| Crystal | Space group | Theory | Lowest zone-center optical phonon frequency (negative if imaginary) [cm-1] |
|---|---|---|---|
| LiFeCl4 | No. 82 | r2SCAN meta-GGA | 58.56 |